First-principles data

We ran r2SCAN on a Ga atom (bonded to 5 O; 3.89 Å from the defect) at an O vacancy (charge 0; the missing O was bonded to 1 Ga and 2 Zn; nearest metals Ga at 1.4 Å, Zn at 1.5 Å, Zn at 1.8 Å, Ga at 3.3 Å and Ga at 3.4 Å) in a-GaZnO (Ga:Zn = 1:1) (remark: not checked against measurements; a learned potential made the glass; with the core hole its sign may differ) and found that its initial-state Ga 1s binding-energy shift (relative to its element's mean in the defect-free film) is -0.01 eV and its initial-state Ga 1s binding-energy shift (relative to the same atom without the defect) is -0.11 eV.

We ran r2SCAN on a Ga atom (bonded to 4 O; 3.45 Å from the defect) at interstitial H (charge -1; as H on metal; nearest metals In at 1.8 Å, In at 2.0 Å, Ga at 2.8 Å, Ga at 2.8 Å and In at 3.2 Å) in a-InGaO (In:Ga = 1:5) (remark: not checked against measurements; a learned potential made the glass; usually not the lowest form at this charge; includes a lasting rearrangement of the glass; without the cell's charged background, about 0.2 eV higher per unit of positive charge; with the core hole its sign may differ) and found that its initial-state Ga 1s binding-energy shift (relative to its element's mean in the defect-free film) is 0.22 eV and its initial-state Ga 1s binding-energy shift (relative to the same atom without the defect) is 0.13 eV.

We ran r2SCAN on a Ga atom (bonded to 5 O; to 4 O without the defect; 3.36 Å from the defect) at interstitial H (charge -1; as a hydroxyl; nearest metals Zn at 2.5 Å, In at 2.6 Å, In at 2.8 Å, In at 2.9 Å and In at 3.3 Å) in amorphous In-Ga-Zn-O (In:Ga:Zn = 10:1:1) (remark: not checked against measurements; a learned potential made the glass; it may ionize in a larger cell; metals trap two of the electrons, and in HSE06 such forms are almost never as stable as charge +1; without the cell's charged background, about 0.2 eV higher per unit of positive charge; with the core hole its sign may differ) and found that its initial-state Ga 1s binding-energy shift (relative to its element's mean in the defect-free film) is -0.02 eV and its initial-state Ga 1s binding-energy shift (relative to the same atom without the defect) is 0.26 eV.

We ran r2SCAN on a Ga atom (bonded to 4 O; 3.85 Å from the defect) at an O vacancy holding two H (charge +2; as one H on metal and a hydroxyl; the missing O was bonded to 2 Ga and 1 Zn; nearest metals Ga at 1.8 Å, Ga at 2.1 Å, Zn at 2.5 Å, Ga at 2.9 Å and Ga at 3.1 Å) in a-GaZnO (Ga:Zn = 5:1) (remark: not checked against measurements; a learned potential made the glass; without the cell's charged background, about 0.2 eV higher per unit of positive charge; with the core hole its sign may differ) and found that its initial-state Ga 1s binding-energy shift (relative to its element's mean in the defect-free film) is 0.55 eV and its initial-state Ga 1s binding-energy shift (relative to the same atom without the defect) is 0.02 eV.